DFT results

formula	space group	case	theory	work function Φ [eV]
InPd4Mn2Sb	R-3m	(0001)-oriented surface	r²SCAN	4.83
SnZn3Ba	I4mm	(110)-oriented surface	r²SCAN	3.30
Ni2Dy3B2N3	I4/mmm	(112)-oriented surface, without spin polarization	r²SCAN	2.94
CuHfSiAs	P4/nmm	(112)-oriented surface	r²SCAN	4.45